Crystal; Symmetry; Case; Method; Remark; Result
BaRh3Sn2; P6/mmm; (11-20) biaxial strain, ε = -3%; HSE; -; mean in-plane stress, positive in tension -8.323 GPa
ordered Hf0.5Ti1.5Sn; P-3m1; -; SCAN; doubtful: it includes the strain energy of another functional's geometry; energy of formation -0.36 eV/atom
SrAgAs; P6_3/mmc; -; rSCAN; doubtful: it includes the strain energy of another functional's geometry; energy of formation -0.90 eV/atom
Ba4Co4SiGe3; I4mm; -1% biaxial strain in the (001) plane; GGA-PBEsol; -; volume 25.3 Å³/atom